Calculated properties

fluorite CaF₂(110)/cubic Ge(110) stack, fit 2 by r2SCAN+rVV10 → work of separation 0.622 J/m², shortest distance across 2.04 Å, interface dipole -2.52 eV
fcc Al(111)/orthorhombic RuSb₂(101) stack, fit 2 by r2SCAN+rVV10 (remark: this method failed a lab check: work of separation) → work of separation 2.00 J/m²
C2/m As2Te3(001) on Fm-3m GeTe(111) by r2SCAN+rVV10 → work of separation 0.521 J/m², shortest distance across 2.77 Å, interface dipole -0.358 eV
Ag(111) deposited on N-terminated Ta₂N(0001) (ε-Fe2N type) by r2SCAN+rVV10 → work of separation 1.33 J/m², work of adhesion (at most twice the metal's surface energy) 1.33 J/m², contact angle 85.6 degrees, spacing 1.99 Å